Calculations on NbTaK₂O₆ [Imm2, orthorhombic] ((010)-plane biaxial strain: +1%) with r²SCAN yield an a-axis lattice constant of 5.733 Å, a b lattice parameter of 7.921 Å, a lattice parameter c of 5.745 Å, a density of 5.704 g/cc, a mean distance to the closest neighbouring atom of 2.084 Å and a smallest first-neighbour distance of oxygen of 1.892 Å.
With r²SCAN, we obtain for LuNaO₂ [P6₃/mmc, hexagonal] an a-axis lattice constant of 3.307 Å, a lattice parameter c of 11.18 Å, a density of 7.216 g/cc, a mean distance to the closest neighbouring atom of 2.304 Å, a smallest first-neighbour distance of oxygen of 2.235 Å and a d_max from O to its first coordination shell of 2.512 Å.
Calculations on PtLa₂Si₂Ge [Pmm2, orthorhombic] with r²SCAN yield an a-axis lattice constant of 4.377 Å, a b lattice parameter of 4.264 Å, a lattice parameter c of 7.219 Å, a density of 7.415 g/cc, a mean distance to the closest neighbouring atom of 2.674 Å and a mean separation ⟨d⟩ between germanium and its 3 closest neighbors of 2.480 Å.
With r²SCAN, we obtain for Cu₂Rh₄Zr₅Hf [I4mm, tetragonal] ((110)-plane biaxial strain: +1.5%) an a-axis lattice constant of 4.649 Å, a lattice parameter c of 19.52 Å, a density of 9.243 g/cc, a mean distance to the closest neighbouring atom of 2.816 Å, a smallest first-neighbour distance of copper of 2.787 Å and a d_max from Cu to its first coordination shell of 3.348 Å.
With r²SCAN, we obtain for C15 Co₂Ta [Fd3̄m, cubic] an a-axis lattice constant of 6.754 Å, a density of 12.88 g/cc, a mean distance to the closest neighbouring atom of 2.525 Å and a mean separation ⟨d⟩ between cobalt and its 6 closest neighbors of 2.388 Å. In the lab, it shows a = 6.72 Å (MgCu2 type (C15)). In the lab, Co2Ta (α, MgZn2 type, P63/mmc) shows a density of 12.73 g/cm³ (X-ray density, X-ray diffraction).
With r²SCAN, we obtain for GaAlAsSb [Pmm2] (-1% biaxial strain in the (001) plane) an a-axis lattice constant of 4.143 Å, a b lattice parameter of 4.148 Å, a lattice parameter c of 5.969 Å, a density of 4.750 g/cc, a mean distance to the closest neighbouring atom of 2.520 Å and a smallest first-neighbour distance of gallium of 2.498 Å.
Calculations on SrCaZnAs2 [Cmc21] with r²SCAN yield an a-axis lattice constant of 4.272 Å, a b lattice parameter of 16.62 Å, a lattice parameter c of 7.063 Å, a density of 4.541 g/cc, a mean distance to the closest neighbouring atom of 2.746 Å and a mean separation ⟨d⟩ between arsenic and its 2 closest neighbors of 2.601 Å.
Calculations on Al₂In₂NP₃ [Pmm2, orthorhombic] (+3% axial strain in the [010] direction) with HSE yield an a-axis lattice constant of 3.887 Å, a b lattice parameter of 7.892 Å, a lattice parameter c of 5.250 Å, a density of 4.027 g/cc, a mean distance to the closest neighbouring atom of 2.222 Å and a smallest first-neighbour distance of phosphorus of 2.360 Å.
With r²SCAN, we obtain for Al₃NiIrRu [P4mm, tetragonal] an a-axis lattice constant of 2.981 Å, a lattice parameter c of 8.664 Å, a density of 9.336 g/cc and a mean distance to the closest neighbouring atom of 2.533 Å.
With r²SCAN, we obtain for SnTi₂Sr₃O₉ [P3̄m1, trigonal] (-3.6% axial strain in the [112̄0] direction) an a-axis lattice constant of 5.586 Å, a lattice parameter c of 6.931 Å, a density of 5.642 g/cc, a mean distance to the closest neighbouring atom of 2.092 Å, a smallest first-neighbour distance of oxygen of 1.915 Å and a d_max from O to its first coordination shell of 2.042 Å.
Calculations on As₂SSe₂ [C2/m, monoclinic] with r²SCAN+D3(BJ) yield an a-axis lattice constant of 6.429 Å, a b lattice parameter of 3.708 Å, a lattice parameter c of 9.489 Å, a density of 5.122 g/cc, a mean distance to the closest neighbouring atom of 2.615 Å and a mean separation ⟨d⟩ between arsenic and its 6 closest neighbors of 2.646 Å.
Calculations on NaAgLiSb [P63mc] (+0.5% biaxial strain in the (0001) plane) with r²SCAN yield an a-axis lattice constant of 4.832 Å, a lattice parameter c of 8.779 Å, a density of 4.857 g/cc, a mean distance to the closest neighbouring atom of 2.870 Å, a smallest first-neighbour distance of sodium of 2.900 Å and a d_max from Na to its first coordination shell of 3.698 Å.
Calculations on NiHf₆Ge₂ [P6̄2m, hexagonal] with r²SCAN yield an a-axis lattice constant of 7.478 Å, a lattice parameter c of 3.519 Å, a density of 12.42 g/cc, a mean distance to the closest neighbouring atom of 2.732 Å, a smallest first-neighbour distance of hafnium of 2.566 Å and a d_max from Hf to its first coordination shell of 3.519 Å.
With r²SCAN, we obtain for GaBNP [P3m1] (at 2 GPa) an a-axis lattice constant of 3.176 Å, a lattice parameter c of 5.342 Å, a density of 4.465 g/cc, a mean distance to the closest neighbouring atom of 1.774 Å, a smallest first-neighbour distance of phosphorus of 1.974 Å and a d_max from P to its first coordination shell of 1.974 Å.
With r²SCAN, we obtain for Cu₃Au₃Ti₂ZrHf₃ [Cmm2, orthorhombic] (+2.4% axial strain in the [001] direction) an a-axis lattice constant of 4.674 Å, a b lattice parameter of 14.02 Å, a lattice parameter c of 6.366 Å, a density of 11.97 g/cc, a mean distance to the closest neighbouring atom of 2.738 Å and a smallest first-neighbour distance of hafnium of 2.751 Å.
Calculations on Ge₃Si₆C [Cm, monoclinic] with r²SCAN yield an a-axis lattice constant of 12.47 Å, a b lattice parameter of 3.756 Å, a lattice parameter c of 9.222 Å, a density of 3.520 g/cc, a mean distance to the closest neighbouring atom of 2.219 Å and a lattice parameter β (conventional cell) of 119.5 °.